When LiPd4AuAl2 (space group R-3m, No. 166) is calculated with PET-OMat-S (machine-learned potential), the lowest q = 0 optical phonon frequency ν_opt (minus sign if imaginary) is 80.53 cm-1.